First-principles data

Formula & Case & Theory & Remark & Arrhenius activation energy of desorption of the gaseous product (250 °C) [eV] & Log10 of the rate constant of desorption of the gaseous product in s⁻¹ (250 °C) \\
\hline
a-SiO$_2$ with an OH site density of 4.1 sites/nm² & reaction [C2H2N3]* + Ru(EtCp)2 → EtCp* + [C2H2N3]Ru(EtCp) (Ru(EtCp)2 = bis(ethylcyclopentadienyl)ruthenium) at a full inhibitor layer of 1,2,4-triazole (bound by triazole + OH* → C2H2N3* + H2O; 3.4 per nm²), 1.45 nm² cell, gas at 10 Pa & transition-state theory on ωB97M-V//r2SCAN+rVV10 & not checked against measurements; one patch of a glass that a learned potential made; the by-product is still bonded; the slab has a lower form; with estimated vibrations & 1.23 & 7.3 \\